We ran DFT (r2SCAN) on Pd₂Ca₆O [P2₁/c] and found that its enthalpy of formation is -1.03 eV/atom. We ran r²SCAN+rVV10 on Tl₂Se [P3̄m1] and found that its absorption cross section per unit volume of a small sphere in water from 400 to 700 nm is 5.7 μm²/μm³ and its absorption cross section per unit volume of a small sphere in water from 700 to 1350 nm is 1.3 μm²/μm³. When BaGeReO₆ [P312] is calculated with hybrid DFT (HSE06), the theoretical lowest direct bandgap is 2.17 eV. When C₅H₅Ag₂Cl₂NS [P2₁/c] is calculated with r²SCAN+rVV10, the a-axis electron effective mass is 3.0 mₑ, the effective electron mass along c* is 8.3 mₑ and the b-axis electron effective mass is 26 mₑ. When TlPtP₂O₈ [R3̄] is calculated with hybrid DFT (HSE06), the theoretical band gap in one spin channel is 4.16 eV. We ran DFT (r2SCAN) on Pd₄SbP [Cmc2₁] and found that its N(E_F) is 0.31 per eV per atom. When Rh₃TaZr₂ [Immm] is calculated with DFT (r2SCAN), the NN Ta–Rh separation is 2.63 Å and the NN Zr–Rh separation is 2.76 Å. We ran r²SCAN+rVV10 on ScYSb [I4/mmm] and found that its magnitude of the Y spin magnetic moment with spin-orbit coupling is 0.24 Bohr magnetons, its magnitude of the Sc spin magnetic moment with spin-orbit coupling is 0.62 Bohr magnetons and its total m_s (with SOC) is 1.45 μB per formula unit. When Rh₃K₂RbF₁₂ [R3̄m] is calculated with r²SCAN + spin-orbit coupling, the valence-band spin splitting is 0.00 meV, the valence-band spin-splitting coefficient α is 0.00 eV Å, the conduction-band spin splitting is 0.00 meV and the conduction band spin splitting parameter α_c is 0.00 eV Å. When TcRbCsI₆ [P312] is calculated with r²SCAN+rVV10, the density-of-states mass of conduction electrons is 11 mₑ, the effective conduction band density of states (300 K) is 8.7e+20 cm⁻³, the energy difference from the first conduction band to the next with the same spin is 0.00 eV, the effective hole mass is 29 mₑ, the density of states effective mass of holes is 17 mₑ and the N_v at 300 K is 1.8e+21 cm⁻³. We ran DFT (r2SCAN) on ZnSrF₄ [P2₁/c] and found that its Pugh's ductility index (B/G) is 3.15, its longitudinal sound velocity v_L is 4.90 km/s, its speed of sound (transverse waves) is 2.31 km/s, its Debye sound velocity v_D is 2.60 km/s, its θ_Debye is 323 K and its minimal lattice thermal conductivity (k_min) is 0.92 W/(m·K). We ran DFT (r2SCAN) on GaZn₅Ag₆ [Cmmm] and found that its Drude plasma energy ħΩ_p is 8.06 eV, its RMS Fermi velocity is 13.2 ×10⁵ m/s, its electrical resistivity times electron MFP is 10.4 ×10⁻¹⁶ Ω m², its ω_p,min is 7.84 eV, its largest intraband plasma frequency is 8.42 eV and its figure of merit ρλ along the optimal transport axis is 9.46 ×10⁻¹⁶ Ω m².